DFT results

Calculations on vacancy-assisted La migration in W (Pm-3n) (substituting for W, as a complex with a vacant W site) with r2SCAN meta-GGA (remark: not checked against measurements) yield an Em along [010] of 5.57 eV, an upper limit on the migration energy for diffusion in all three dimensions of 6.09 eV, an energy of the highest solute–vacancy exchange transition state above the lowest-energy solute–vacancy pair of 5.57 eV and an Eb(solute–vacancy), with Eb > 0 for attraction of 4.01 eV.
Calculations on the reaction Ni(iPr-dad)2(g) + 2 H2(g) → Ni(s) + 4 C2H4(g) + 4 HCN(g) + 4 CH4(g) (iPr-dad: 1,4-diisopropyl-1,4-diazabutadiene) with ωB97M(2) with measured sublimation enthalpies (remark: the same calculation in ωB97M-V missed its lab check) yield a 298 K reaction enthalpy of 4.73 eV.
With PBEsol with a finer k-mesh on r²SCAN+rVV10 geometries, we obtain for the short-circuited TaN(111)/Pca2_1-Hf0.5Zr0.5O2(001)/TaN(111) heterostructure with each electrode terminated by its Ta plane (8 cation layers, ordered alloy, rock-salt TaN pseudomorphic to the film, abrupt, single domain, P = 0 for cubic fluorite, 1/2 O vacancy per outermost top-interface cation, P pointing away from the top interface) (remark: the same calculation in HSE06 missed its lab check; an electrode reconstructed) an electron injection barrier at the electrode from which the polarization points away of 1.06 eV, an electron Schottky barrier height with polarization pointing toward the interface of 1.58 eV, a p-type Schottky barrier with polarisation pointing away from the interface of 2.99 eV and a hole barrier height for polarization directed toward the interface of 2.47 eV.
With ωB97M-V/C-PCM//B3LYP-D4, we obtain for oxidation of the Si-Si bond of cluster-model silicon, SiH3-SiH3, by H2O2 in water (2 extra explicit H2O, [etchant] = 1 M, multistep oxidation pathway) (remark: this method missed its lab check) a G(reactant complex) − G(separated reactants) at 25 °C of 33.3 kJ mol⁻¹, a G_rel of the 1st TS (forming Si–O bond, 25 °C, zero at separated reactants) of 127.4 kJ mol⁻¹, a free energy ΔG_int at 25 °C of the reaction intermediate prior to bond scission relative to the free reactants of 121.4 kJ mol⁻¹, a G_rel of TS2 (Si–O formation, Si–Si and O–O scission, 25 °C, zero at isolated reactants) of 121.4 kJ mol⁻¹ and a relative free energy of the product complex (PC) at 25 °C, with the sum of the isolated reactants set to zero of -478.0 kJ mol⁻¹.
Calculations on gaseous Ir(iPr-amd)(C2H4) (name: (N,N'-diisopropylacetamidinato)(ethylene)iridium) with B2GP-PLYP-D3(BJ)//ωB97X-D3(BJ) (remark: not checked against measurements; an electronic state is unsure) yield an IP_vert of 6.48 eV.
With r2SCAN meta-GGA, we obtain for one helium atom introduced into the amorphous W2N structure (in one cell, at the most stable site, with nearby atoms N 2.17, N 2.31, N 2.31, N 2.42, W 2.69, W 2.87, W 2.93, W 2.96, W 3.02, W 3.05, W 3.06, W 3.11 Å away) (remark: a learned potential made the glass) a net Bader charge of the helium atom of -0.05 e, an estimated helium partial volume v_He of 2.3 Å³ and a max. host atom displacement (N moves most) of 0.17 Å.
Calculations on an O atom (neighbours Ga at 1.82 Å (which has 4 O), In at 2.21 Å (7 O), In at 2.22 Å (5 O); 2.97 Å from the defect) at an O vacancy (charge 0; the missing O was bonded to 1 In and 2 Ga; nearest metals In at 1.7 Å, Ga at 1.8 Å, Ga at 2.8 Å, Ga at 3.1 Å and In at 3.3 Å) in amorphous indium-gallium oxide (1:2 In:Ga) with HSE06 on r²SCAN geometries (remark: such values missed their lab check; a learned potential made the glass; includes a lasting rearrangement of the glass) yield a C_Q(¹⁷O) of 2.87 MHz and a η (EFG) of 0.42.
Calculations on the etch step (*Ge)2(*SiH)Ge• + COF2(g) → (*Ge)2(*SiH)GeF + COF(g) (the dangling bond taking F from COF2) on Si0.5Ge0.5(100)-(2×1), with one H on each dimer atom (1.22 nm² cell) with HSE06-D3(BJ)//r²SCAN+rVV10 with a ωB97M-V cluster correction (remark: not checked against measurements; one random arrangement of the alloy) yield an initial-state adsorption energy Ead (negative for binding) of -0.20 eV, a reaction energy from separated reactants to separated products of 0.51 eV, a relative energy of the adsorbed product state (separated reactants = 0) of 0.24 eV and an E_des of the gaseous product of 0.27 eV.
Calculations on one extra water molecule, undissociated or as two hydroxyl groups, in amorphous Ga-Zn oxide with Ga:Zn = 2:1 (at a site beside a void where it rests at charge 0 as a whole molecule, with O bonded to Zn at 2.05 Å) with DD-PBE0 (remark: a learned potential made the glass; not checked against measurements, and a related check on crystals missed; one site in one model) yield an E_2OH − E_molecule of 0.22 eV.
With r2SCAN meta-GGA, we obtain for polar Pca2₁ HfO2 with cation-site fractions of 6.25% Si and 6.25% Sn (0 GPa, one Hf28Si2Sn2O64 quasirandom supercell, spatially uniform +P to −P switching, cross-plane oxygen motion through Pbcm) (remark: the same calculation in r2SCAN+rVV10 missed its lab check; the polar phase is strongly distorted; real films switch at far lower fields) an ideal coercive field from the steepest point of the switching energy profile, forward of 22.7 MV/cm and a theoretical intrinsic coercivity from the steepest slope of the polarization-reversal path, backward of 23.8 MV/cm.
With r²SCAN with HSE06 band edges, we obtain for interstitial Co in hexagonal La2O3 (P-3m1) (remark: a lower state may be missing) an E_ZPL (electron capture, initial charge +2) of 3.07 eV, a relaxation energy for electron capture in charge state +2 of 0.86 eV, a ⟨ħω⟩ (e⁻ capture, initial q = +2) of 49 meV, a lower bound on the Huang–Rhys factor S for electron capture in charge state +2 of 17.8, a classical barrier for nonradiative electron capture in the +2 charge state of 1.41 eV and a FWHM at room temperature of the luminescence from electron capture by a centre of charge +2 of 0.56 eV.
Calculations on the short-circuited TiN(111)/Pca2_1-Hf0.5Zr0.5O2(001)/TiN(111) heterostructure with each electrode terminated by its Ti plane (8 cation planes thick, ordered alloy, rock-salt TiN strained to fit the film, abrupt single-domain model, polarization counted from cubic fluorite, polarized from bottom to top, with one added H atom in the top electrode, one per 79 Å², neutral cell, planes counted from the interface that the polarization points away from) with r²SCAN+rVV10 (remark: not checked against measurements; the film became distorted at an interface) yield a local density of states at the Fermi energy in cation plane 1 of 0.24 per eV per cation, a local density of states at the Fermi energy in cation plane 2 of 0.013 per eV per cation, a local density of states at the Fermi energy in cation plane 3 of 0.0019 per eV per cation, a local density of states at the Fermi energy in cation plane 4 of 0.00034 per eV per cation, a local density of states at the Fermi energy in cation plane 5 of 0.0013 per eV per cation and a local density of states at the Fermi energy in cation plane 6 of 0.016 per eV per cation.
With r²SCAN+rVV10, we obtain for the 8-formula-unit perovskite SrZrO3 cell containing 1 Sc and 1 Ta in place of Zr atoms (most stable configuration found, fully relaxed, P-1 symmetry, pseudocubic a ≤ b ≤ c) (remark: this method missed its lab check) an ω_soft (E ∥ a) of 227 cm⁻¹, a b-axis soft-mode frequency of 142 cm⁻¹, an ω_soft (E ∥ c) of 160 cm⁻¹, a soft-mode share of the a-axis lattice permittivity of 0.18, a fractional soft-mode contribution to ε_ion along b of 0.12 and a fractional soft-mode contribution to ε_ion along c of 0.17.
With r²SCAN+rVV10, we obtain for an O atom (bonded to H and O, and to Co of the surface) of intact adsorbed H2O2 on Co(0001) (clean surface) (at a coverage of 1.19/nm²) (remark: at best metastable, as a reacted form is lower) an O-H bond distance of 0.97 Å, a r(O-O) of 1.47 Å, an O–Co bond length to the surface of 2.11 Å and a height above the topmost non-hydrogen atom of the adsorbate-free surface of 2.2 Å.
With r²SCAN with half a core hole, we obtain for an O atom (neighbours Ga at 1.91 Å (which has 5 O), Zn at 1.97 Å (4 O), Zn at 2.13 Å (4 O), In at 2.15 Å (5 O)) in low-density amorphous structure of InGaZnO4 at 5.53 grams per cubic centimetre (melt-quench model no. 5, without defects, 1 eV smearing, energy calibration from the experimental ZnO peak position) (remark: not checked against measurements; a learned potential made the glass) a cross section at the 1st of 2 maxima in the O K-edge NEXAFS spectrum of 1.27 Mb and a σ_peak (O K-edge, 2nd of 2 peaks) of 1.25 Mb.
With HSE06 hybrid DFT, we obtain for the Ga–Nb complex (Ga_{Zr}–Nb_{Zr}) in monoclinic ZrO2 (P2_1/c) (charge +1, spin 1/2, about C1 symmetry, nucleus: Nb with 7 O at 1.93 to 2.31 Å, part of the defect, 4.1 Å from the atom with the most spin) (remark: not checked against measurements; a lower, rearranged state exists) a ⁹³Nb NQCC of -88.4 MHz and a quadrupole asymmetry parameter of 0.66.
With DD-r²SCAN, we obtain for a substitutional vanadium impurity at the Sn site in tetragonal rutile SnO2 (μ_tot(q = +2) = 1 μB, μ_tot(q = +1) = 0 μB) a (2+/1+) thermodynamic transition level above the valence band edge of 0.84 eV and a (2+/1+) thermodynamic transition level below the conduction band edge of 3.15 eV.
With r2SCAN meta-GGA, we obtain for an O atom (neighbours Ga at 1.82 Å (which has 4 O), Ga at 1.85 Å (4 O), Ga at 1.91 Å (4 O); 2.44 Å from the defect) at an O vacancy (charge +2; the missing O was bonded to 3 Ga; nearest metals Ga at 2.1 Å, Ga at 2.4 Å, Ga at 3.0 Å, Ga at 3.1 Å and Ga at 3.6 Å) in amorphous In-Ga oxide (In:Ga = 1:5) (remark: such values missed their lab check; a learned potential made the glass; includes a lasting rearrangement of the glass) a C_Q(¹⁷O) of 5.87 MHz and a η (EFG) of 0.15.
With LAK with a full core hole on r²SCAN geometries, we obtain for the mean spectrum of 8 random O atoms in amorphous In-Ga-Zn oxide (In:Ga:Zn = 1:1:2) (defect-free, quenched sample 6, 1 eV broadening, energy scale calibrated to ZnO's measured peak) (remark: such values missed their lab check; a learned potential made the glass) an oxygen K-edge photoabsorption onset (defined by σ reaching 0.25 Mb) of 531.86 eV, an intensity-weighted mean energy of the O K-edge absorption (528–548 eV) of 538.55 eV and an O K-edge XAS peak position (only peak) of 534.0 eV.
Calculations on an N atom (in a molecule with no bond to the surface; bonded to C and W; one of 2 alike) of intact adsorbed W(NtBu)2(NMe2)2 on hydroxylated α-Al2O3(0001), with 15.3 bridging OH per nm² (coverage 0.73 per nm²) with r²SCAN ΔSCF on r²SCAN+rVV10 geometries (remark: not checked against measurements) yield a core-level N 1s binding-energy shift (relative to N bonded to C and W in gaseous W(NtBu)2(NMe2)2) of -0.62 eV, an initial-state part of the N 1s shift (relative to N bonded to C and W in gaseous W(NtBu)2(NMe2)2) of 0.01 eV and a final-state (screening) part of the N 1s shift (relative to N bonded to C and W in gaseous W(NtBu)2(NMe2)2) of -0.63 eV.
With r²SCAN+rVV10, we obtain for a free-standing (001) slab of tetragonal (P42/nmc) Hf0.5Zr0.5O2 with 6 cation layers (indexed using lattice parameters 3.6, 3.6 and 5.2 Å, alternating planes of hafnium and zirconium, uptake of 4 H2O per 26 Å² cell on each face) (remark: not checked against measurements; it may have no barrier to the lower form; some molecules are loosely bound and turn easily; sensitive to the arrangement of H; only metastable) a mean bond length of oxygen with 2 cation neighbours on the face of lower vacuum level E_vac of 2.03 Å, a Bader charge averaged over O sites bound to 2 cations on the face of lower vacuum level of -1.27 e, a mean bond length of oxygen with 4 cation neighbours on the face of lower vacuum level E_vac of 2.22 Å, a Bader charge averaged over O sites bound to 4 cations on the face of lower vacuum level of -1.33 e, an avg. bond length of OH bound to 2 cations (lower-E_vac face) of 2.24 Å and an average Bader charge of OH bonded to 2 cations on the surface with the lower vacuum level of -0.70 e.
With r2SCAN meta-GGA, we obtain for interstitial silicon near the interface of SiO2 on Si3N4 (6.6 Å into the amorphous Si3N4 from interface 2, bonded to 4 N at charge +4, bonded to 1 H + 2 N + 1 Si at charge -2, Fermi level at the VBM of amorphous Si3N4, against Si) (remark: one site in one model; includes a wider rearrangement of the stack; its rebonding leaves an atom further out short of a bond; the defect moves or rebonds away from this site; not converged with the cell's size; not checked against measurements) an E_f (q = +4) of -2.91 eV.
With rev-vdW-DF2, we obtain for subsurface interstitial O under the Pt(111) surface (the most weakly bound atom of an adsorbed layer of 10.6 O atoms/nm² (5 per cell), with the others left on the surface, most stable site 2.15 to 4.3 Å deep) (remark: this method missed its lab check on pure metals; the layer reconstructs the surface, and other reconstructions may be lower; a whole plane shifted sideways, so it may depend on the slab's size; metastable, as a structure with a displaced host atom lies lower) an energy with respect to surface-adsorbed O of 1.56 eV.
With DFT (PBEsol), we obtain for randomly placed Ir atoms on Al sites in Al (Fm-3m) (12.0 per 100 lattice sites) a shortest Ir–Ir distance of 2.85 Å, a shortest Ir–Al distance of 2.51 Å and a shortest Al–Al distance of 2.57 Å.